{"compound": "HoMg", "space_group": "Pm-3m", "method": "r2SCAN", "Ho 5d electron count per atom (filled states)": 2.5, "holmium 5d band centre (filled states only, Fermi level at zero) [eV]": -1.13}
{"compound": "orthorhombic ScCo₂Sn₂", "space_group": "No. 59", "method": "r2SCAN", "Sc 3d electron count per atom (filled states)": 2.0, "scandium 3d band centre (filled states only, Fermi level at zero) [eV]": -1.99, "Co 3d electron count per atom (filled states)": 8.0, "cobalt 3d band centre (filled states only, Fermi level at zero) [eV]": -1.71, "Sn 5s electron count per atom (filled states)": 1.4, "tin 5s band centre (filled states only, Fermi level at zero) [eV]": -7.86}
{"compound": "tetragonal Sr₂NiPdN", "space_group": "No. 123", "method": "r2SCAN", "Ni 3d electron count per atom (filled states)": 8.7, "nickel 3d band centre (filled states only, Fermi level at zero) [eV]": -2.22, "Pd 4d electron count per atom (filled states)": 9.7, "palladium 4d band centre (filled states only, Fermi level at zero) [eV]": -2.24, "N 2p electron count per atom (filled states)": 4.5, "nitrogen 2p band centre (filled states only, Fermi level at zero) [eV]": -3.96}
{"compound": "monoclinic CsTlCl₄", "space_group": "No. 14", "method": "r2SCAN+rVV10", "Cs 5p electron count per atom (filled states)": 6.0, "occupied Cs 5p band center relative to the valence band maximum [eV]": -5.62, "Tl 6s electron count per atom (filled states)": 1.0, "occupied Tl 6s band center relative to the valence band maximum [eV]": -5.71, "Tl 6p electron count per atom (filled states)": 1.3, "Cl 3p electron count per atom (filled states)": 5.5}
{"compound": "trigonal NaHgPaCl₆", "space_group": "No. 163", "method": "r2SCAN+rVV10", "Hg 5d electron count per atom (filled states)": 10, "occupied Hg 5d band center relative to the valence band maximum [eV]": -3.70, "Pa 6d electron count per atom (filled states)": 2.5, "Pa 5f electron count per atom (filled states)": 1.6, "occupied Pa 5f band center relative to the valence band maximum [eV]": -2.76, "Cl 3p electron count per atom (filled states)": 5.3}
{"compound": "cubic LaY₃O₆", "space_group": "No. 206", "method": "r2SCAN", "O 2p electron count per atom (filled states)": 4.9, "occupied O 2p band center relative to the valence band maximum [eV]": -1.39}
{"compound": "Sc2NiPdBi2", "space_group": "Pm", "method": "r2SCAN", "Sc 3d electron count per atom (filled states)": 1.8, "occupied Sc 3d band center relative to the valence band maximum [eV]": -2.43, "Ni 3d electron count per atom (filled states)": 9.0, "occupied Ni 3d band center relative to the valence band maximum [eV]": -2.26, "Pd 4d electron count per atom (filled states)": 9.3, "occupied Pd 4d band center relative to the valence band maximum [eV]": -4.05}
{"compound": "rhombohedral NiTi₃V₂(PO₄)₆", "space_group": "No. 146", "method": "r2SCAN+U", "Ni 3d electron count per atom (filled states)": 8.2, "occupied Ni 3d band center relative to the valence band maximum [eV]": -3.47, "Ti 3d electron count per atom (filled states)": 1.9, "occupied Ti 3d band center relative to the valence band maximum [eV]": -6.16, "V 3d electron count per atom (filled states)": 3.4, "occupied V 3d band center relative to the valence band maximum [eV]": -0.84}